DFT results

formula, symmetry, theory, result, experiment
Cu3 Li2, P-1, r²SCAN, ρ 5.16 g/cm^3; ΔE vs. competing phases 16 meV/atom; cohesive energy E_c 2.99 eV/atom; total density of states (TDOS) at E_F 0.30 per eV per atom, -
2H-MoTe2, P63/mmc, rev-vdW-DF2, ρ 7.66 g/cm^3; ΔE vs. competing phases -77 meV/atom, "density = 7.7 g/cm³ (hexagonal, 298 K)"
Ge1 Ir1 Y1, Pnma, r²SCAN, ρ 10.39 g/cm^3; ΔE vs. competing phases 24 meV/atom; cohesive energy E_c 6.03 eV/atom; total density of states (TDOS) at E_F 0.52 per eV per atom, -
Ge3 Mg2 O8, C2/m, r²SCAN, ρ 4.88 g/cm^3; ΔE vs. competing phases 37 meV/atom; cohesive energy E_c 5.10 eV/atom, -
Sm5 Zn1, C2/m, r²SCAN, ρ 7.37 g/cm^3; total density of states (TDOS) at E_F 1.13 per eV per atom, -
Hf2 O8 Si1 Zr1, I-42m, r²SCAN, ρ 7.87 g/cm^3; ΔE vs. competing phases 55 meV/atom; cohesive energy E_c 7.37 eV/atom, -
Tb4N3, I4/mmm, r²SCAN, ρ 9.35 g/cm^3; ΔE vs. competing phases 60 meV/atom; total density of states (TDOS) at E_F 0.30 per eV per atom, -
Y2SnSe, I41/amd, r2SCAN+rVV10, ρ 5.78 g/cm^3; ΔE vs. competing phases 2 meV/atom; cohesive energy E_c 5.22 eV/atom; total density of states (TDOS) at E_F 0.17 per eV per atom, -
InAsSe, C2/m, r2SCAN+rVV10, ρ 5.52 g/cm^3; ΔE vs. competing phases 102 meV/atom; cohesive energy E_c 3.16 eV/atom, -
Ba8 Bi4 O3, I4/mmm, r2SCAN+rVV10, ρ 6.27 g/cm^3; ΔE vs. competing phases 96 meV/atom; cohesive energy E_c 4.22 eV/atom; total density of states (TDOS) at E_F 0.67 per eV per atom, -
Cd2 In9 Na3, Immm, r2SCAN+rVV10, ρ 6.16 g/cm^3; ΔE vs. competing phases 5 meV/atom; cohesive energy E_c 2.28 eV/atom; total density of states (TDOS) at E_F 0.28 per eV per atom, -
Cl4 Rb2 Zn1, Pnma, r²SCAN, ρ 2.93 g/cm^3; ΔE vs. competing phases -16 meV/atom; cohesive energy E_c 3.11 eV/atom, -
C2 Nb3, R-3m, r²SCAN, ρ 7.75 g/cm^3; cohesive energy E_c 7.54 eV/atom; total density of states (TDOS) at E_F 0.34 per eV per atom, -
Al1 Zn3 Zr2, R-3m, GGA-PBEsol, ρ 6.86 g/cm^3; ΔE vs. competing phases -1 meV/atom; total density of states (TDOS) at E_F 0.88 per eV per atom, -
GeSb2O5, Pnma, r2SCAN+rVV10, ρ 6.13 g/cm^3; ΔE vs. competing phases 126 meV/atom; cohesive energy E_c 4.48 eV/atom, -
Ge6 Ir2 Pr3 Sr1, P6/mmm, r²SCAN, ρ 8.08 g/cm^3; ΔE vs. competing phases 23 meV/atom; total density of states (TDOS) at E_F 0.35 per eV per atom, -